## MgBeSn2P4 (I-4, tetragonal)
r2SCANh, of the electrons alone, at long wavelengths results
birefringence: 0.012
refractive index: 2.943

## Ta3In (P4/mmm, tetragonal)
optB86b-vdW results
density: 14.67 g/cm³
energy above competing phases: 42 meV/atom
states at Fermi level: 0.53 per eV per atom

## YAuAl (Pnma, orthorhombic)
r2SCAN results
net magnetic moment: 0.00 μB/atom

## CuZn2AlTe4 (I-42m, tetragonal)
HSE06 results
calculated least direct gap: 2.15 eV
calculated band gap with spin-orbit coupling: 1.91 eV
density: 5.36 g/cm³
energy above competing phases: 1 meV/atom